Calculated properties

At the transition-state theory on r2SCAN+rVV10 level, the reaction Si3H8(g) + H* → Si2H5* + SiH4(g) (exchange with a surface group; the molecule's Si atom gives one of its own H atoms to the leaving group, and takes the surface's) at a surface Si atom at a step's edge on H-covered Si(001)-2×1 with unrebonded SB steps (4.73 nm² cell) (remark: not checked against measurements) shows a log10 of the rate in s⁻¹ per unoccupied site for gas-phase reactant at 1 Torr crossing the barrier at 400 °C of -8.9, a log10 of the rate in s⁻¹ per unoccupied site for gas-phase reactant at 1 Torr crossing the barrier at 600 °C of -6.5, a log10 of the rate in s⁻¹ per unoccupied site for gas-phase reactant at 1 Torr crossing the barrier at 800 °C of -5.0, a log10 of the rate in s⁻¹ per unoccupied site for gas-phase reactant at 1 Torr crossing the barrier at 1000 °C of -3.9, a lg(k/s⁻¹), adsorbed state → TS, at 400 °C of -0.1 and a lg(k/s⁻¹), adsorbed state → TS, at 600 °C of 2.8.